First-principles data

Task: estimate the r2SCAN+rVV10 result for ScCuRbCl6 (space group C2).
Answer: hole effective mass at 20° from the a axis 12 m_e and hole effective mass along the b axis 12 m_e

Q: What does r2SCAN meta-GGA give for AlZn2O2N (space group Cmc2_1)?
A: The c-axis hole effective mass is 0.68 m_e, the hole effective mass along the b axis is 3.8 m_e and the hole effective mass along the a axis is 4.2 m_e.

Q: What does r2SCAN+rVV10 give for C10H17NO5S (space group C2)?
A: The hole effective mass along the b axis is 1.8 m_e and the c-axis hole effective mass is 2.9 m_e.

Q: What does r2SCAN meta-GGA give for LaCuS2 (space group Pnma)?
A: The hole effective mass along the b axis is 0.89 m_e and the c-axis hole effective mass is 2.4 m_e.

Q: What does r2SCAN meta-GGA give for Rb6Si10O23 (space group P-62m)?
A: The c-axis hole effective mass is 2.3 m_e.

Task: estimate the r2SCAN meta-GGA result for MgSrGe (space group Pnma).
Answer: hole effective mass along the a axis 0.38 m_e, hole effective mass along the b axis 0.43 m_e and c-axis hole effective mass 0.52 m_e

Task: estimate the r2SCAN meta-GGA result for BaInIO6 (space group P312).
Answer: hole effective mass in the ab plane 8.7 m_e and c-axis hole effective mass 6.5 m_e

Task: estimate the r2SCAN meta-GGA result for TaHfO3N (space group P2_1).
Answer: hole effective mass along the b axis 1.2 m_e, hole mass 6° off the ab-plane normal 2.5 m_e and hole effective mass at 6° from the a axis 3.0 m_e

Q: What does r2SCAN+rVV10 give for TiInCu3Te4 (space group P2_1/m)?
A: The hole effective mass along the b axis is 0.33 m_e, the hole effective mass at 8° from the a axis is 0.53 m_e and the hole mass 8° off the ab-plane normal is 3.5 m_e.

Task: estimate the r2SCAN+rVV10 result for ordered RbNaSe0.5S0.5 (space group P4mm).
Answer: hole effective mass in the ab plane 1.5 m_e and c-axis hole effective mass 9.6 m_e

Task: estimate the r2SCAN+rVV10 result for TcCs5O4F2 (space group Amm2).
Answer: hole effective mass along the a axis 9.4 m_e

Q: What does r2SCAN+U give for TlNiAlF6 (space group P312)?
A: The hole effective mass in the ab plane is 2.1 m_e and the c-axis hole effective mass is 1.1 m_e.